Crystal & Symmetry & Case & Method & Result \\
\hline
CoSi2 & Fm-3m & Cd migration by the interstitial mechanism & DFT-r2SCAN & net atomic charge of Cd from Bader analysis, lowest-energy state -0.27 e; magnetic moment of the cadmium atom in the minimum-energy configuration 0 μB; ground-state relaxation volume 19.4 Å^3; nearest cadmium-silicon separation in the lowest-energy state 2.55 Å; nearest cadmium-cobalt separation in the lowest-energy state 2.58 Å \\
Ni2Si & Pnma & Cd on Ni's site, the lowest of the inequivalent sites & DFT-r2SCAN & net Bader charge of cadmium 0.31 e; atomic magnetic moment of cadmium 0 μB; Ω$_{rel}$ 11.0 Å^3; shortest cadmium-silicon distance 2.55 Å; shortest cadmium-nickel distance 2.59 Å \\
zinc-blende CdTe & F-43m & vacancy of Cd, charge -2, atom: Cd with 4 Te at 2.78 to 2.88 Å, 4.5 Å from the defect & DFT-r2SCAN & Cd Bader charge q (ground state) 0.58 e; shift in the QTAIM atomic charge of Cd from its value in the defect-free crystal -0.02 e \\
TaN (tantalum nitride) & P$\bar{6}$2m, No. 189 & interstitial Cd diffusion & DFT-r2SCAN & net atomic charge of Cd from Bader analysis, lowest-energy state -0.50 e; magnetic moment of the cadmium atom in the minimum-energy configuration 0 μB; ground-state relaxation volume 23.4 Å^3; nearest cadmium-nitrogen separation in the lowest-energy state 2.14 Å; nearest cadmium-tantalum separation in the lowest-energy state 2.41 Å \\
AlTiN$_2$ & I4$_1$/amd, No. 141 & Cd$_{\mathrm{Al}}$ defect, ordered alloy & DFT-r2SCAN & net Bader charge of cadmium 1.09 e; atomic magnetic moment of cadmium 0 μB; Ω$_{rel}$ 9.3 Å^3; shortest cadmium-nitrogen distance 2.17 Å \\
AlOs & Pm$\bar{3}$m, No. 221 & Cd diffusing by the vacancy mechanism, Os-site substitutional–vacancy pair, vacancy also on the Os site & DFT-r2SCAN & Bader charge on Cd at the saddle point -0.39 e; local magnetic moment on Cd in the transition state 0 μB; V$_{rel}$ (saddle point) 8.4 Å^3; closest Cd-Al contact in the saddle-point configuration 2.71 Å; closest Cd-Os contact in the saddle-point configuration 2.92 Å \\
MoP (molybdenum phosphide) & P$\bar{6}$m2, No. 187 & Cd$_{\mathrm{P}}$ defect & DFT-r2SCAN & net Bader charge of cadmium -0.12 e; atomic magnetic moment of cadmium 0 μB; Ω$_{rel}$ 8.4 Å^3; shortest cadmium-molybdenum distance 2.61 Å; shortest cadmium-phosphorus distance 3.11 Å \\
single Cd atom on freestanding 1H-WS$_2$ monolayer with two adjacent S vacancies in the top S layer & - & adsorbed from above & r2SCAN+rVV10 & Q$_B$(Cd) 0.30 e; Hirshfeld spin moment of Cd 0.60 μB; total spin moment M$_{tot}$ 2 μB; r$_{min}$(Cd–W) 3.03 Å \\